Q: What does optB88-vdW//r2SCAN+rVV10 give for Mo(CO)6 adsorbed on a full inhibitor layer of thiophene (bound by thiophene → C4H3S* + ½ H2; 3.9 per nm²), less one molecule per cell, on bare TiN(100) slab (1.78 nm² cell) (remark: not checked against measurements)?
A: The molecular adsorption energy (negative if bound) is -1.14 eV.